Simulation summary

r2SCAN predicts that Na3PaNb2N6 (sodium protactinium niobium nitride) (space group C2/m) has a valence-band separation E_v1 − E_v2 of 0.24 eV.
r2SCAN gives ordered Cu3Ta0.5Nb0.5S4 (space group P-4m2) a valence-band separation E_v1 − E_v2 of 0.00 eV.
r2SCAN gives FrV2SbO8 (space group P-3) a valence-band separation E_v1 − E_v2 of 0.00 eV.
r2SCAN gives SrAg6F8 (strontium silver fluoride) (space group R-3) a valence-band separation E_v1 − E_v2 of 0.00 eV.
r2SCAN predicts that NaCdZn2F7 (space group Imma) has a valence-band separation E_v1 − E_v2 of 0.17 eV.
r²SCAN+rVV10 predicts that C20H17NO (space group P-1) has a valence-band separation E_v1 − E_v2 of 0.01 eV.
r²SCAN+rVV10 gives Cs2GeI2Br2 (space group I4/mmm) a valence-band separation E_v1 − E_v2 of 1.23 eV.
r²SCAN+rVV10 predicts that AcTeBr (space group Pnma) has a valence-band separation E_v1 − E_v2 of 0.13 eV.
r2SCAN predicts that BaHfS3 (barium hafnium sulfide) (space group P4/mbm) has a valence-band separation E_v1 − E_v2 of 0.00 eV.
r²SCAN+rVV10 gives K4Ge(P2S6)2 (space group C2/c) a valence-band separation E_v1 − E_v2 of 0.00 eV.
r²SCAN+rVV10 predicts that C5H12ClNO (space group P21/c) has a valence-band separation E_v1 − E_v2 of 0.00 eV.
r²SCAN+rVV10 gives CsYSnCl6 (space group P312) a valence-band separation E_v1 − E_v2 of 1.54 eV.